Simulation summary

compound	case	theory	remark	result
a-SiO2 slab with a surface OH concentration of 4.1 per nm²	reaction O-H* + SiMe(OMe)3 → O-SiMe(OMe)2* + MeOH (first ligand exchange), 1.45 nm² cell	HSE06-D3(BJ)//r2SCAN+rVV10	r2SCAN+rVV10 missed its lab check on barriers; one patch of a glass that a learned potential made	activation energy Ea measured from the adsorbed state 1.35 eV; TS energy relative to isolated reactants 0.03 eV; ΔE‡_rev (adsorbed products → TS) 1.30 eV; overall Ea (max. rise from any state to a later state, incl. desorption) 1.35 eV
Si(100)-(2×1), with one F on each dimer atom	etch step (*Si)2(*SiF)SiF + HCl(g) → (*Si)2SiClF + *SiHF (HCl breaking the Si-Si dimer bond), 1.18 nm² cell	RPBE//r2SCAN+rVV10	r2SCAN+rVV10 missed its lab check on barriers	Ea (from the adsorbed state) 1.53 eV; TS energy relative to isolated reactants 1.69 eV; back-reaction barrier 2.06 eV; effective activation energy Ea,eff (greatest rise from any state to any later state) 1.69 eV